Within DFT (PBEsol), orthorhombic NbTaP2 (Imm2) ((001) plane strained biaxially by +2%) (remark: without LO-TO splitting) is found to have a top zone-centre optical mode of 393 cm⁻¹.

monoclinic Pd2Te2SeS (Pm) was studied in PET-MAD-S 1.6 (machine-learned potential) (remark: without LO-TO splitting), where its top zone-centre optical mode equals 246 cm⁻¹.

Within DFT (PBE), trigonal La2O2Se (P-3m1) ((0001) plane strained biaxially by -2%) (remark: without LO-TO splitting) is found to have a top zone-centre optical mode of 372 cm⁻¹.

Within DFT (PBEsol), cubic TiGe (F-43m) (remark: without LO-TO splitting) is found to have a top zone-centre optical mode of 252 cm⁻¹.

Within AM05, hexagonal Be (P6_3/mmc) (remark: doubtful; without LO-TO splitting) is found to have a top zone-centre optical mode of 809 cm⁻¹.

B2 HfRu was studied in DFT (PBEsol) (remark: without LO-TO splitting), where its top zone-centre optical mode equals 172 cm⁻¹.

Within GFN1-xTB (tight binding), rhombohedral Al2PAs (R3m) (remark: without LO-TO splitting) is found to have a top zone-centre optical mode of 393 cm⁻¹.

trigonal Cr2SSe (P3m1) was studied in DFT (PBEsol) (remark: without LO-TO splitting), where its top zone-centre optical mode equals 309 cm⁻¹.